DFT results

When Ga-site Co (Co$_{\mathrm{Ga}}$) in α-Ga$_2$O$_3$ (Δμ$_i$ = 0 for all elements, relative to the elemental phases) is calculated with r2SCAN with HSE06 band edges (remark: not checked against measurements), the defect formation enthalpy with the Fermi energy at midgap is 2.18 eV and the energetically most favorable charge state, Fermi level halfway between VBM and CBM is 0.00 e.
We ran DD-PBE0 on HSE06 geometries on Hf-site W complexed with interstitial O (W$_{\mathrm{Hf}}$–O$_{\mathrm{i}}$) in ZrHfO$_4$ [Pc] (polar orthorhombic phase, Hf and Zr in alternate (001) planes, charge -1, spin 1/2, about C1 symmetry, nucleus: W with 7 O at 1.85 to 2.24 Å, part of the defect and with the most spin) (remark: transition-metal guests' couplings missed their lab check; the orbital term is left out, and may be large; the isotropic part lacks core polarization) and found that its anisotropic ¹⁸³W hyperfine coupling constant b (A∥ = a + 2b) is -34.4 MHz.
We ran HSE06 on r2SCAN geometries on an In atom (bonded to 6 O; to 5 O without the defect; 3.88 Å from the defect) at an O vacancy (charge 0; the missing O was bonded to 4 In; nearest metals In at 2.0 Å, In at 2.1 Å, In at 2.2 Å, In at 2.6 Å and Ga at 3.5 Å) in amorphous oxide with a metal composition of In:Ga:Zn = 3:1:2 (remark: such values missed their lab check, which had only other elements; a learned potential made the glass; includes a lasting rearrangement of the glass) and found that its ¹¹⁵In quadrupolar coupling constant C_Q is -191 MHz.
We ran r2SCAN ΔSCF on r2SCAN+rVV10 geometries on a surface In atom (bonded to 3 P, and to N of the adsorbate; 0.3 Å below the adsorbate-free surface's top heavy atom) beside intact adsorbed HfCp(NMe2)3 on clean InP(110) (θ = 0.68 nm⁻²) (remark: its lab check passed, but had no case like this) and found that its In 3d5/2 binding energy shift relative to the substrate peak is -0.10 eV, its initial-state contribution to the substrate-referenced indium 3d5/2 binding-energy shift is -0.28 eV and its relaxation contribution to the In 3d5/2 chemical shift with respect to the substrate peak is 0.18 eV.
We ran rev-vdW-DF2 on Ru(acac)3 adsorbed on Ru(10-15) precovered with 1.2 acac per nm² (1.69 nm² cell, acac: acetylacetonate) and found that its adsorbate net charge from Bader charge analysis is -1.27 e, its work function change upon adsorption, ΔΦ is -0.85 eV and its ω$_{max}$ of the adsorbate (harmonic) is 3093 cm^-1.
When the gas-phase ion-pair formation e⁻ + SiCl3(hmds) → SiCl2(hmds)⁺ (rearranged) + Cl⁻ + e⁻ (hmds: bis(trimethylsilyl)amido) is calculated with B2GP-PLYP-D3(BJ)//ωB97X-D3(BJ) (remark: not checked against measurements), the minimum energy thermochemically required for the reaction at 0 K is 6.66 eV.
When O at the coincidence interface between Ru(0001) and β-Si$_3$N$_4$(0001) (Γ = 1/1.58 atoms/nm², 25:3 interface supercell, twisted by 30°, Si$_3$N$_4$ lattice strained 2.6% and 2.6%) is calculated with PBEsol (remark: the same calculation in r2SCAN missed its lab check; an idealized interface, with no sites tried inside the Si3N4; the fracture surfaces are metastable; includes a transfer of charge that parted faces wouldn't have), the effect of solute on work of separation, per solute atom, Rice-Wang (positive = cohesion-enhancing, negative = embrittling), Si$_3$N$_4$-side fracture surface carrying the solute is 0.94 eV.
We ran LAK with a full core hole on r2SCAN geometries on an O atom (neighbours Ga at 1.81 Å (which has 4 O), Zn at 2.00 Å (5 O), In at 2.15 Å (6 O), In at 2.51 Å (6 O)) in amorphous oxide with a metal composition of In:Ga:Zn = 2:2:1 (quenched sample no. 8, free of defects, convolved with a 1 eV broadening function, energies calibrated on the observed peak of ZnO) (remark: such values missed their lab check; a learned potential made the glass) and found that its O K-edge XANES onset energy at σ = 0.25 Mb is 532.05 eV, its intensity-weighted mean energy of the O K-edge absorption (528–548 eV) is 538.73 eV, its energy position of peak 1 of 3 in the O K-edge X-ray absorption near-edge structure is 534.5 eV, its O K-edge absorption peak energy (2nd of 3 peaks) is 538.3 eV and its energy position of peak 3 of 3 in the O K-edge absorption spectrum is 542.1 eV.
We ran LAK on r2SCAN geometries on CdTe (F-43m) with Li on 6.25% of the Cd sites (9.0×10²⁰ cm⁻³) (periodic array of neutral dopants, at the undoped r2SCAN+rVV10 lattice, no spin-orbit coupling) (remark: not checked against measurements) and found that its ε$_v$ − ε$_F$ for the undoped host with a jellium background at matched hole concentration is 0.195 eV.
When F occupying the oxygen site in amorphous 1:3:2 In-Ga-Zn oxide (oxygen position formerly bound to gallium (1.84 Å), zinc (1.88 Å) and indium (2.22 Å)) is calculated with HISS (remark: a learned potential made the glass; not checked against measurements; one site in one model), the Fermi level, counted upwards from the conduction band minimum, at which the ion takes two electrons and parts into a neutral O vacancy and a distant ion (charge +1) is -0.04 eV.
We ran r2SCAN on HSE06 geometries on Zr-site Pt (Pt$_{\mathrm{Zr}}$) in monoclinic ZrO$_2$ [P2$_1$/c] (charge +2, spin 1, about C1 symmetry, nucleus: O with 1 Pt at 1.98 Å and 3 Zr at 2.24 to 2.45 Å, 2.94 Å from the atom with the most spin) (remark: a lower, rearranged state exists) and found that its nuclear quadrupole coupling constant of ¹⁷O is -6.03 MHz and its spin-up minus spin-down electron count in the atom's Voronoi cell is 0.140 electrons.
We ran DD-PBE0 on HSE06 geometries on Si-site Ga complexed with H in an interstitial position (Ga$_{\mathrm{Si}}$–H$_{\mathrm{i}}$) in zinc-blende SiGe (an ordered alloy, charge -1, spin 1/2, about Cs symmetry, nucleus: Ga with 4 Ge at 2.40 to 2.41 Å, part of the defect, 4.36 Å from the atom with the most spin) (remark: this charge is never the stable one; probably depends on the cell's size; the isotropic part lacks core polarization) and found that its A$_{iso}$(⁶⁹Ga) is -2.69 MHz and its ⁶⁹Ga anisotropic hyperfine parameter b (A∥ = a + 2b) is -0.57 MHz.
We ran PBEsol on rescaled r2SCAN geometries on S in an interstitial position (S$_{\mathrm{i}}$) in Pt [Fm$\bar{3}$m] (lowest-energy site, S referenced to gas-phase S$_2$) (remark: not checked against measurements; run without spin, though r2SCAN would give the crystal moments; the small cell strains the interstitial, raising its energy) and found that its solution energy without ZPE correction is 1.93 eV and its solution energy including r2SCAN zero-point energy is 1.99 eV.
When an N atom (bonded to 2 C and Hf) of intact adsorbed HfCp(NMe2)3 on pristine Ir(111) (θ = 0.98 nm⁻²) is calculated with RPBE ΔSCF on r2SCAN+rVV10 geometries (remark: its lab check passed, but had no case like this; partly dissociated, with a bond stretched by over 18%; the hole is probably overscreened in this small cell; a charge-transfer final state, so the main line may lie higher), the N 1s core-level binding energy (CLBE, Fermi-level reference, aligned to one measured peak) is 397.65 eV.
We ran PBEsol on the band of the rock of CH3 bonded to C (mixed with the rock of CH2 bonded to C and N; the higher in wavenumber of 2 such; one mode per cell) at the reacting site before the step O-SiH2(NEt2)* + H2O → O-SiH2(OH)* + HNEt2 (earlier: SiH2(NEt2)2 binds at O-H and loses NEt2 as HNEt2) on amorphous InGaZnO4 with 6.9 OH per nm² (1.2 nm² cell) (remark: not checked against measurements; one small patch, and a learned potential made the glass; rough, from few k-points) and found that its IR intensity per cell summed over both in-plane directions is 5.1 km/mol.
When the recoil ejection of H from the surface of Si(111), with one H on each top Si atom, then modified (added HF: 3.5 per nm²) (kick along the outward normal to the H atom, which has 1 H-Si bond to the surface and is outermost, 1.15 nm² cell at 0 K, one trajectory after a recoil of 4.511 eV) is calculated with r2SCAN molecular dynamics, the displacement of H along the outward surface normal after 1.87 fs is 0.54 Å, the displacement of H along the outward surface normal after 4.01 fs is 1.06 Å, the displacement of H along the outward surface normal after 6.72 fs is 1.56 Å, the displacement of H along the outward surface normal after 10.25 fs is 2.02 Å and the displacement of H along the outward surface normal after 16.19 fs is 2.56 Å.
When O-site F complexed with Mg-site Sc (F$_{\mathrm{O}}$–Sc$_{\mathrm{Mg}}$) in MgO [Fm$\bar{3}$m] (charge +1, spin 1/2, about C2v symmetry, nucleus: O with 6 Mg at 2.09 to 2.10 Å, 4.7 Å from the atom with the most spin, mean of 2 alike) is calculated with HSE06, the ¹⁷O Fermi contact term is -1.24 MHz, the ¹⁷O anisotropic hfi parameter (A∥ − a)/2 is -0.19 MHz, the nuclear quadrupole coupling constant of ¹⁷O is 0.16 MHz, the asymmetry parameter of the electric-field-gradient (EFG) tensor is 0.06 and the spin-up minus spin-down electron count in the atom's Voronoi cell is 0.001 electrons.
We ran HSE06 on r2SCAN geometries on Zn$_2$SnO$_4$ (P$_{4122}$) with Sb at 3.1×10²¹ cm⁻³ on 25% of Sn sites (neutral dopants in a periodic supercell, undoped r2SCAN lattice parameters, without SOC) (remark: this method missed its lab check) and found that its calculated ΔE$_g$ on doping (host-like band edges) is -0.485 eV.
We ran optB86b-vdW on r2SCAN geometries on a W substitutional (W$_{\mathrm{Ag}}$) in Ag [Fm$\bar{3}$m] and found that its W site moment, m(W) is 1.21 μ_B.
When w-Zn$_{0.67}$Mg$_{0.33}$O:Be with Be at 4.17% of cation sites (σ = 0, single SQS configuration, Zn$_{30}$Mg$_{16}$Be$_2$O$_{48}$) is calculated with r2SCAN (remark: the same calculation in HSE06 missed its lab check), the calculated band gap (counting any defect levels) is 2.17 eV.
When Ti-site Os (Os$_{\mathrm{Ti}}$) in tetragonal TiSrO$_3$ [I4/mcm] (charge +2, spin 1, about C1 symmetry, nucleus: O with 1 Os at 1.88 Å, 1 Ti at 2.12 Å and 2 Sr at 2.71 to 2.79 Å, 1.88 Å from the atom with the most spin, mean of 2 alike) is calculated with PBEsol on HSE06 geometries (remark: some of the distortion may be the host's own; the sign means little, as η is near 1), the nuclear quadrupole coupling constant of ¹⁷O is -2.44 MHz.
When one excess Rh atom in amorphous carbon hydrogenated to 36 at.% H (charge state 0, ground-state site in each structural model, averaged over models) is calculated with HSE06 on r2SCAN geometries (remark: not checked against measurements; the glass is a bond-switching model; the glass settled further in some cells), the E$_{sol}$ (ref. free Rh atom) is -3.22 eV.
When C substituting for O, with H added, near the a-HfO$_2$/a-InGaZn$_4$O$_7$ interface (0.2 Å deep in a-HfO$_2$, measured from interface 1) is calculated with r2SCAN (remark: one site in one model; its depth differs with its charge; not checked against measurements), the energy released on binding a free H atom, with the defect in charge state -1 both before and after is 3.80 eV.
We ran B3LYP-D4/C-PCM on the sixth transition state in the aqueous cleavage of the Si-N bond of Si(NH2)2(OH)-NHSiH3 (a cluster model of silicon nitride) by acid hydrolysis with H3O⁺ (6 further explicit waters, etchant at 1 mol/L, associative path; at this point: Si-N breaks) and found that its length of the Si–N bond to the leaving group is 2.417 Å and its absolute value of the imaginary frequency is 182 cm^-1.
When ZnTe (F-43m) with Cl on 1.56% of the Te sites (2.8×10²⁰ cm⁻³) (periodic array of neutral dopants, at the undoped r2SCAN+rVV10 lattice, no spin-orbit coupling) is calculated with r2SCAN (remark: the same calculation in HSE06 missed its lab check), the optical bandgap increase with E$_F$ raised rigidly in the undoped host bands to give the same electron count is 0.534 eV, the optical effective mass of the undoped host in the rigid-band approximation at the same electron concentration is 0.232 m0 and the unscreened plasma energy of the undoped host in the rigid-band approximation at the same electron concentration is 1.29 eV.
We ran DD-RSH-CAM on Ga-site Ag (Ag$_{\mathrm{Ga}}$) in AlGaSb$_2$ [P$\bar{4}$m2] (ordered alloy) and found that its minimum Ag–Sb interatomic distance in charge state 0 is 2.68 Å, its Ag displacement from the ideal lattice site, charge state 0 is 0.02 Å, its minimum Ag–Sb interatomic distance in charge state -1 is 2.69 Å, its Ag displacement from the ideal lattice site, charge state -1 is 0.01 Å, its minimum Ag–Sb interatomic distance in charge state -2 is 2.69 Å and its Ag displacement from the ideal lattice site, charge state -2 is 0.02 Å.
When the antipolar Pbca phase of ZrO$_2$ with Zn and Mo substituted on 3.12% and 3.12% of the cation sites, respectively (σ = 0, single SQS configuration, Zr$_{30}$ZnMoO$_{64}$) is calculated with HSE06 on r2SCAN+rVV10 geometries (remark: not checked against measurements), the HOMO energy relative to the polar Pca2_1 phase, anion-aligned is -0.03 eV and the conduction band edge relative to that of the polar Pca21 phase, with levels aligned at the anions is -0.03 eV.
We ran r2SCAN+rVV10 on rescaled rev-vdW-DF2 geometries on subsurface O interstitial at the Si-terminated PtSi(011) surface (b<a<c axes, O at 1.3 atoms per nm², lowest-energy site in the 2.37–4.73 Å depth range) (remark: the same calculation in rev-vdW-DF2 missed its lab check on pure metals) and found that its reaction energy for H$_2$O(g) → O(absorbed) + H$_2$(g) (negative if exothermic) is 1.74 eV.
When hydrogen atom transfer from adsorbed 1,3-cyclohexadiene to the Cu(111) surface to leave the adsorbed CH$_2$CHCHCHCHCH ring (chd: 1,3-cyclohexadiene) is calculated with r2SCAN+rVV10//rev-vdW-DF2 (remark: the same calculation in rev-vdW-DF2 missed its lab check), the energy barrier for the surface reaction from the adsorbed initial state is 0.54 eV and the transition-state energy referenced to the vapor-phase reactant is -0.46 eV.
When an ordered monolayer of the phosphonic acid C18H39O3P (R-PO(OH)2 → RPO3H* + ½ H2, R = octadecyl) on bare WC(0001), ending in W is calculated with BEEF-vdW on rev-vdW-DF2 geometries (remark: not checked against measurements; a small difference, which magnifies errors), the incremental reaction energy per added molecule (3.42 → 3.90 nm⁻², negative if exothermic) is -2.6 eV and the incremental reaction energy per added molecule (3.90 → 4.55 nm⁻², negative if exothermic) is -4.7 eV.
We ran DD-PBE0 on HSE06 geometries on Ga-site Mo (Mo$_{\mathrm{Ga}}$) in wurtzite GaN (charge +2, spin 1/2, about Cs symmetry, nucleus: Mo with 4 N at 1.90 to 1.93 Å, part of the defect and with the most spin) (remark: transition-metal guests' couplings missed their lab check; the orbital term is left out, and may be large) and found that its isotropic ⁹⁵Mo hyperfine coupling a is 66.4 MHz and its anisotropic ⁹⁵Mo hyperfine constant b (A∥ = a + 2b) is 29.8 MHz.
We ran rev-vdW-DF2 on the band of the O-H stretch of hydrogen-bonded OH bonded to Si (the higher in wavenumber of 2 such; one mode per cell) at the reacting site after the step O-H* + SiMe3(OEt) → O-SiMe2(OEt)* + CH4 on OH-terminated α-cristobalite SiO$_2$(101) with 4.9 single Si-OH groups per nm² (1.6 nm² surface cell) (remark: not checked against measurements; the product may have lower forms) and found that its IR intensity per cell with the field normal to the surface is 200 km/mol.